Compound & Space group & Case & Method & Remark & Result \\
\hline
manganese rhodium arsenide (Mn$_2$Rh$_3$As) & P$\bar{3}$m1, No. 164 & - & PBEsol+DMFT & - & computed band gap 0.00 eV \\
gadolinium cobalt lead silicide (GdCoPbSi$_2$) & Aem2, No. 39 & at p = 2.5 GPa & PBEsol & - & net magnetic moment 1.38 μB per atom \\
As3 Cu1 O8 & C2/m, No. 12 & - & MACE-MPA-0 (machine-learned potential) & - & formation energy -1.14 eV per atom \\
WCo5 & Cmmm & +2.4% biaxial strain in the (001) plane & BLYP & - & computed band gap 0.00 eV \\
As4 In5 P1 & I$\bar{4}$, No. 82 & at p = 3 GPa & r2SCAN & - & computed smallest direct gap 0.520 eV \\
SrO2 & Pnma & - & TPSSh & - & computed band gap 4.04 eV \\
intermetallic Pd$_8$Cu & I4/mmm, No. 139 & - & r2SCAN & - & bulk modulus 182 GPa \\
Au1 F1 Sr1 Te1 & P4/nmm, No. 129 & - & HSE06 & - & formation energy -1.98 eV per atom \\
intermetallic Co$_4$AgCu & Amm2, No. 38 & - & r²SCAN+rVV10 & doubtful: it includes the strain energy of another functional's geometry & formation energy 0.25 eV per atom \\
iron(III) sulfide (Fe$_2$S$_3$) & R$\bar{3}$, No. 148 & - & PBEsol & - & formation energy -0.51 eV per atom \\
Ba1 Ge1 O8 V2 & P$\bar{3}$m1, No. 164 & - & HSE12 & - & computed smallest direct gap 5.234 eV \\
molybdenum titanium selenide (Mo$_2$TiSe$_6$) & P$\bar{3}$1m, No. 162 & - & rev-vdW-DF2 & - & density of states within about 0.2 eV of the Fermi level 0.484 states/eV per atom \\
intermetallic Hf$_2$FeAl & P4/mmm, No. 123 & - & PET-OMat-S (machine-learned potential) & without LO-TO splitting & highest zone-center phonon frequency 280 cm⁻¹ \\
La1 O6 Sb1 Sn1 & P$\bar{3}$1m, No. 162 & - & LAK & - & mean electron effective mass 0.55 electron masses \\
Hf6CrSn2 & P-62m & +3.6% biaxial strain in the (10-10) plane & r2SCAN & - & volume 21.5 Å³ per atom \\
hafnium niobium molybdenum nitride (HfNbMo$_2$N$_4$) & P$\bar{3}$m1, No. 164 & P$\bar{3}$m1 chemical order, 0% hetero-pairs & PBEsol & - & formation energy -0.96 eV per atom \\
neptunium diselenide (NpSe$_2$) & P4/nmm, No. 129 & - & HSE06 & - & net magnetic moment 1.31 μB per atom \\
intermetallic LuRu & Pm$\bar{3}$m, No. 221 & - & PET-OMat-S (machine-learned potential) & - & longitudinal speed of sound in a polycrystal 3.833 km/s; transverse speed of sound in a polycrystal 1.890 km/s; elastic Debye temperature 239.1 K \\
magnesium molybdenum indium oxide (Mg$_2$MoInO$_6$) & R3, No. 146 & -1% biaxial strain parallel to (0001) & PBEsol+DMFT & - & computed band gap 0.00 eV \\
chromium vanadium tungsten nitride (CrV$_2$WN$_4$) & P$\bar{6}$m2, No. 187 & uniaxial strain ε = -3% along [0001] & PET-OMat-S (machine-learned potential) & - & volume 8.8 Å³ per atom \\
intermetallic W$_6$Cu$_7$ & R$\bar{3}$m, No. 166 & - & r2SCAN & - & volume 13.2 Å³ per atom \\
Al3O & P6322 & - & r2SCAN & - & density of states within about 0.2 eV of the Fermi level 0.276 states/eV per atom \\
Cd5 S4 Se1 & I4/m, No. 87 & - & PET-OMat-S (machine-learned potential) & - & volume 21.4 Å³ per atom \\
mercury magnesium sulfide (HgMgS$_2$) & R3m, No. 160 & - & r2SCAN & - & computed band gap 1.13 eV \\